Q: What does hybrid DFT (HSE06) give for Ir5RhCo4 (Amm2) (remark: doubtful: the cell isn't fully relaxed)?
A: The magnetic moment is 1.03 μB/atom.

Task: estimate the hybrid DFT (HSE06) result for Pt2CuAl (Pmmm) (remark: doubtful).
Answer: mean Fermi velocity 11.16 10⁵ m/s

Q: What does MACE-MPA-0 (machine-learned potential) give for Sc2ZrGaO (P4/mmm)?
A: The shear modulus (Hill average) is 60.37 GPa, the Young's modulus (Hill average) is 153.3 GPa, the elastic constant C11 is 189.9 GPa, the elastic constant C12 is 76.06 GPa, the elastic constant C13 is 67.93 GPa and the elastic constant C33 is 194.6 GPa.

Task: estimate the DFT (r2SCAN) result for Sn₃Si₇ (No. 119) (-0.5% biaxial strain in the (001) plane).
Answer: volume 23.9 Å³/atom

Task: estimate the HSE06+D3(BJ) result for Sn₃ZrS₄Se₄ (No. 156).
Answer: volume 23.3 Å³/atom

Q: What does PET-OMAD-S (machine-learned potential) give for Y₂SbTe (No. 123) (remark: without LO-TO splitting)?
A: The highest zone-center phonon is 181 cm-1.

Task: estimate the DFT (PBEsol) result for MgZn3SeTe3 (R3m).
Answer: lowest optical phonon at the zone centre (negative if imaginary) 31.14 cm⁻¹, mean electronic relative permittivity 7.790 and long-wavelength refractive index (mean over directions) 2.791

Task: estimate the DFT-LDA result for SnTa (No. 198).
Answer: density of states within about 0.2 eV of the Fermi level 0.368 states/eV per atom

Task: estimate the DFT (PBEsol) result for Co₂C (No. 58).
Answer: formation energy 0.02 eV/atom
As measured, it has a formation enthalpy of 16.7 kJ/mol (298 K).

Q: What does r2SCAN+D3(BJ)-ATM give for GaInAg₂Te₄ (No. 121) (remark: doubtful: the gap is so narrow that the bands may be inverted)?
A: The electron effective mass is 0.04 m_e.

Q: What does DFT (r2SCAN) give for Ga₃InP₃As (No. 8)?
A: The volume is 22.1 Å³/atom.

Q: What does PET-MAD-S 1.6 (machine-learned potential) give for Al2B4As3Sb3 (P3m1)?
A: The formation energy is 0.03 eV/atom.

Q: What does DFT (r2SCAN) give for BaS3 (Aea2)?
A: The lowest optical phonon at the zone centre (negative if imaginary) is 44.36 cm⁻¹, the mean electronic relative permittivity is 4.530 and the long-wavelength refractive index (mean over directions) is 2.128.

Task: estimate the HISS result for Al₃Nb₅ (No. 65) (on the lattice of Nb5In3).
Answer: density of states within about 0.2 eV of the Fermi level 0.507 states/eV per atom

Q: What does DFT (PBEsol) give for VHf₃Co₄ (No. 229)?
A: The bulk modulus is 174 GPa.

Q: What does PET-OMat-S (machine-learned potential) give for Ta₂SiB (No. 194)?
A: The shear modulus (Hill average) is 102.5 GPa, the Young's modulus (Hill average) is 263.1 GPa, the elastic constant C11 is 288.1 GPa, the elastic constant C12 is 118.8 GPa, the elastic constant C13 is 179.4 GPa and the elastic constant C33 is 307.7 GPa.